Calculated properties

| Crystal | Space group | Method | Remark | Formation enthalpy [eV per atom] |
|---|---|---|---|---|
| orthorhombic ordered BaMg0.25Zn0.75Ge | Imm2 | HSE06 | doubtful: it includes the strain energy of another functional's geometry | -0.52 |